Computed values

* AgRa2ReS5O [I4mm]: DFT (PBEsol) energy of formation -1.01 eV per atom
* NiAu6Cu5 [Immm]: r2SCAN meta-GGA energy of formation -0.03 eV per atom
* tetragonal ScSbSe [No. 129]: SCAN+rVV10 (remark: doubtful: it includes the strain energy of another functional's geometry) energy of formation -1.22 eV per atom
* monoclinic CuAsF₅ [No. 15]: r²SCAN+D3(BJ) (remark: not the ground state) energy of formation -2.01 eV per atom
* tetragonal WMoGe₂Si₂ [No. 123]: HSE06 hybrid DFT (remark: doubtful: it includes the strain energy of another functional's geometry) energy of formation -0.25 eV per atom
* HfTi4MoN6 [C2/m]: PET-OMat-S (machine-learned potential) energy of formation -1.53 eV per atom
* monoclinic Al₄BN₄P [No. 8]: r2SCAN meta-GGA energy of formation -1.02 eV per atom
* orthorhombic K₂Ag₂GeS₄ [No. 70]: DFT-LDA (remark: doubtful: it includes the strain energy of another functional's geometry) energy of formation -0.74 eV per atom
* triclinic In₅As₂P₂Sb [No. 1]: MACE-MPA-0 (machine-learned potential) energy of formation -0.21 eV per atom
* monoclinic HfZrS₄ [No. 15]: rVV10 energy of formation -1.70 eV per atom
* orthorhombic AlIn₃O₆ [No. 44]: HSE06 hybrid DFT energy of formation -1.76 eV per atom
* Ta5WC6 [C2/m]: MACE-MPA-0 (machine-learned potential) energy of formation -0.51 eV per atom
* NbV3S8 [Imm2]: HSE06+D3(BJ) (remark: doubtful: it includes the strain energy of another functional's geometry) energy of formation -1.16 eV per atom
* orthorhombic Ti₃Sn [No. 63]: r²SCAN+D3(BJ)+SOC (remark: doubtful: it includes the strain energy of another functional's geometry) energy of formation -0.36 eV per atom
* orthorhombic Nb₂CN [No. 36]: SevenNet-0 (machine-learned potential) energy of formation -0.56 eV per atom
* triclinic W₂Te₃Se₃ [No. 2]: r2SCAN meta-GGA (remark: doubtful: it includes the strain energy of another functional's geometry) energy of formation -0.08 eV per atom
* monoclinic ZrMo₂Se₄Te₂ [No. 8]: HSE06+D3(BJ) (remark: doubtful: it includes the strain energy of another functional's geometry) energy of formation -0.70 eV per atom
* TiV [P4/nmm]: HSE06 hybrid DFT (remark: doubtful: it includes the strain energy of another functional's geometry) energy of formation 0.06 eV per atom
* orthorhombic CaMgAuIn [No. 36]: DFT-LDA (remark: doubtful: it includes the strain energy of another functional's geometry) energy of formation -0.62 eV per atom
* monoclinic Hf₂ZrV₂Se₁₀ [No. 12]: r²SCAN+rVV10 (remark: doubtful: it includes the strain energy of another functional's geometry) energy of formation -1.23 eV per atom
* tetragonal Au₅Cu₄ [No. 139]: HSE06 hybrid DFT (remark: doubtful: it includes the strain energy of another functional's geometry) energy of formation -0.06 eV per atom
* NbGeTe4 [Cmc21]: DFT-LDA (remark: doubtful: it includes the strain energy of another functional's geometry) energy of formation -0.23 eV per atom
* tetragonal TbCuSb₂ [No. 129]: DFT (PBEsol) energy of formation -0.67 eV per atom
* orthorhombic Cu₂SnS₂Se [No. 36]: revTPSS (remark: doubtful: it includes the strain energy of another functional's geometry) energy of formation -0.23 eV per atom
* rhombohedral MgPb₃SnS₅ [No. 160]: DFT (PBEsol) energy of formation -0.68 eV per atom
* orthorhombic PtPd₈Sn₂ [No. 71]: DFT-LDA (remark: doubtful: it includes the strain energy of another functional's geometry) energy of formation -0.28 eV per atom
* trigonal Hf₃NbAl₂C₂ [No. 156]: DFT (PBEsol) energy of formation -0.70 eV per atom
* Zn4Cd3InGa4 [I4mm]: HSE06 hybrid DFT (remark: doubtful: it includes the strain energy of another functional's geometry) energy of formation 0.07 eV per atom
* orthorhombic Ba₃Al₂GeSi [No. 44]: r2SCAN meta-GGA energy of formation -0.53 eV per atom
* Ag2TeI6 [P-31m]: r2SCAN meta-GGA (remark: doubtful: it includes the strain energy of another functional's geometry) energy of formation -0.37 eV per atom
* trigonal RhCoCu₂Al₆ [No. 156]: vdW-DF (remark: doubtful: it includes the strain energy of another functional's geometry) energy of formation -0.42 eV per atom
* monoclinic Cs₂Rb₂TeSSe₄ [No. 8]: r2SCAN meta-GGA energy of formation -0.97 eV per atom